DFT (r2SCAN) gives As1 Ta2 W2 in P4mm, No. 99 a ρ of 15.82 g/cm^3, a decomposition energy (negative if stable) of 90 meV atom⁻¹, an E_coh of 7.18 eV per atom and a Fermi-level density of states of 0.32 per eV per atom.
r2SCAN+rVV10 gives Al1 As4 K6 Li1 Mg4 Sb2 in C222, No. 21 a ρ of 3.06 g/cm^3, a decomposition energy (negative if stable) of 22 meV atom⁻¹ and an E_coh of 2.78 eV per atom.
DFT (r2SCAN) gives LiInO2 in Pmm2 a ρ of 5.88 g/cm^3, a decomposition energy (negative if stable) of 30 meV atom⁻¹ and an E_coh of 4.33 eV per atom.
DFT (r2SCAN) gives Al1 Ba1 La1 O4 in P212121, No. 19 a ρ of 5.83 g/cm^3, a decomposition energy (negative if stable) of -12 meV atom⁻¹ and an E_coh of 6.40 eV per atom.
DFT-PBEsol gives Ni3PtN in Pm-3m a ρ of 12.16 g/cm^3, a decomposition energy (negative if stable) of 19 meV atom⁻¹ and a Fermi-level density of states of 1.39 per eV per atom.
DFT (r2SCAN) gives I1 O3 Tl1 in R3m, No. 160 a ρ of 6.79 g/cm^3, a decomposition energy (negative if stable) of -8 meV atom⁻¹ and an E_coh of 2.93 eV per atom. In the lab, it shows a density of 6.8 g/cm³ (trigonal).
DFT (r2SCAN) predicts that Rh1 Sr1 in I41/amd, No. 141 has a ρ of 5.80 g/cm^3, a decomposition energy (negative if stable) of 8 meV atom⁻¹, an E_coh of 3.85 eV per atom and a Fermi-level density of states of 0.53 per eV per atom.
r2SCAN+D4 predicts that Ge2 Sb2 Se5 in P-3m1, No. 164 has a ρ of 5.78 g/cm^3 and a decomposition energy (negative if stable) of 45 meV atom⁻¹.
DFT (r2SCAN) predicts that Si6 Te2 Ti11 in Cmce, No. 64 has a ρ of 5.11 g/cm^3, a decomposition energy (negative if stable) of 21 meV atom⁻¹, an E_coh of 5.22 eV per atom and a Fermi-level density of states of 0.59 per eV per atom.
DFT (r2SCAN) gives Ga2 Ni5 P1 in Cmmm, No. 65 a ρ of 8.12 g/cm^3, a decomposition energy (negative if stable) of 150 meV atom⁻¹, an E_coh of 4.34 eV per atom and a Fermi-level density of states of 0.58 per eV per atom.
DFT (r2SCAN) predicts that Co3 Ni1 in Pmma, No. 51 has a ρ of 9.21 g/cm^3, a decomposition energy (negative if stable) of 22 meV atom⁻¹, an E_coh of 4.71 eV per atom and a Fermi-level density of states of 0.70 per eV per atom.
DFT (r2SCAN) gives O1 Ti1 in Pm-3m, No. 221 a ρ of 4.76 g/cm^3, an E_coh of 6.42 eV per atom and a Fermi-level density of states of 0.569 per eV per atom. When O1 Ti1 (cubic NaCl type, Fm-3m) is measured, the density is 4.88 g/cm³. When O1 Ti1 (cubic, Fm-3m) is measured, the cohesive energy is 6.4335 eV per atom (0 K).
r2SCAN+rVV10 gives Ge1 Hf2 K1 Te2 in P-3m1, No. 164 a ρ of 7.60 g/cm^3, an E_coh of 4.89 eV per atom and a Fermi-level density of states of 0.226 per eV per atom.
DFT-PBEsol gives TaV2C2As2 in P-3m1 a ρ of 8.52 g/cm^3, a decomposition energy (negative if stable) of 125 meV atom⁻¹ and a Fermi-level density of states of 0.56 per eV per atom.
rev-vdW-DF2 gives Bi1 O5 Re1 in P-1, No. 2 a ρ of 6.84 g/cm^3.
DFT (r2SCAN) gives O2 Ru1 in I-42d, No. 122 a ρ of 4.83 g/cm^3, a decomposition energy (negative if stable) of 537 meV atom⁻¹, an E_coh of 4.65 eV per atom and a Fermi-level density of states of 0.28 per eV per atom. When O2 Ru1 (P42/mnm) is measured, the density is 7.05 g/cm³ and the cohesive energy is 5.02 eV per atom (heats of formation).
DFT (r2SCAN) predicts that O7 Pb1 Ru2 Tl1 in Imma, No. 74 has a ρ of 8.83 g/cm^3, a decomposition energy (negative if stable) of 7 meV atom⁻¹, an E_coh of 4.52 eV per atom and a Fermi-level density of states of 0.40 per eV per atom.
DFT-PBEsol predicts that Sr2NiBi in Pnma has a ρ of 6.17 g/cm^3, a decomposition energy (negative if stable) of 141 meV atom⁻¹ and a Fermi-level density of states of 0.65 per eV per atom.
r2SCAN+rVV10 gives Hf(BH4)2F2 in I-4 a ρ of 2.96 g/cm^3, a decomposition energy (negative if stable) of 90 meV atom⁻¹ and an E_coh of 3.92 eV per atom.
DFT (r2SCAN) gives CuCdGaS3 in Cm a ρ of 4.58 g/cm^3, a decomposition energy (negative if stable) of 28 meV atom⁻¹ and an E_coh of 3.49 eV per atom.
DFT (r2SCAN) predicts that Ca2Au14In5 in R3 has a ρ of 13.27 g/cm^3, a decomposition energy (negative if stable) of 67 meV atom⁻¹, an E_coh of 3.37 eV per atom and a Fermi-level density of states of 0.32 per eV per atom.
r2SCAN+rVV10 predicts that TiV2MoO10 in P21 has a ρ of 3.22 g/cm^3, a decomposition energy (negative if stable) of 20 meV atom⁻¹ and an E_coh of 6.08 eV per atom.
DFT (r2SCAN) gives Cu4 Li1 Th1 in Cmmm, No. 65 a ρ of 8.80 g/cm^3, a decomposition energy (negative if stable) of 47 meV atom⁻¹, an E_coh of 3.93 eV per atom and a Fermi-level density of states of 0.82 per eV per atom.
DFT (r2SCAN) gives N8 Si5 Sr2 in Pmn21, No. 31 a ρ of 3.90 g/cm^3, a decomposition energy (negative if stable) of -48 meV atom⁻¹ and an E_coh of 5.74 eV per atom.
r2SCAN+rVV10 predicts that SrPb2TeSe2 in P-3m1 has a ρ of 6.96 g/cm^3, a decomposition energy (negative if stable) of 25 meV atom⁻¹ and an E_coh of 3.84 eV per atom.
DFT (r2SCAN) predicts that In2SeS2 in Fddd has a ρ of 5.14 g/cm^3, a decomposition energy (negative if stable) of 46 meV atom⁻¹ and an E_coh of 3.34 eV per atom.
r2SCAN+rVV10 predicts that Cu4 Te4 Ti1 in P-43m, No. 215 has a ρ of 6.40 g/cm^3, a decomposition energy (negative if stable) of 27 meV atom⁻¹ and an E_coh of 3.79 eV per atom.
r2SCAN+rVV10 predicts that PrScS3 in Pnma has a ρ of 4.20 g/cm^3 and a decomposition energy (negative if stable) of -15 meV atom⁻¹.
DFT (r2SCAN) gives GaSn2Bi in I-42d a ρ of 6.33 g/cm^3, a decomposition energy (negative if stable) of 50 meV atom⁻¹, an E_coh of 2.87 eV per atom and a Fermi-level density of states of 0.09 per eV per atom.
DFT (r2SCAN) predicts that tugarinovite (MoO2) has a ρ of 6.50 g/cm^3, an E_coh of 5.84 eV per atom and a Fermi-level density of states of 0.197 per eV per atom. Experiment gives it a density of 6470 kg/m³ (298 K) and a cohesive energy of 6 eV per atom (heat of atomization of crystalline solid).
r2SCANh gives ThGe in Fm-3m a ρ of 8.97 g/cm^3 and a decomposition energy (negative if stable) of -164 meV atom⁻¹. Experiment gives it a density of 9.15 g/cm³ (NaCl type, pycnometry).
DFT (r2SCAN) gives Ag5 Mg2 Pt13 in R-3m, No. 166 a ρ of 16.61 g/cm^3, a decomposition energy (negative if stable) of 27 meV atom⁻¹, an E_coh of 4.84 eV per atom and a Fermi-level density of states of 0.78 per eV per atom.